{"formula": "Mo3TcO11", "sg": "Cm", "xc": "r2SCAN+U", "ΔE = E(FM) − E(lowest order, noncollinear included) [meV per magnetic atom]": 166}